Ba<sub>2</sub>TlSbO<sub>6</sub> (space group Fm-3m, #225); HSE06; calculated smallest direct gap: 1.163 eV